Task: estimate the vdW-DF3-opt2 result for the (100) orthorhombic CsGaH<sub>4</sub> surface (Pnma, orthorhombic) (d<sub>slab</sub> = 14.8 Å).
Answer: electron affinity 1.70 eV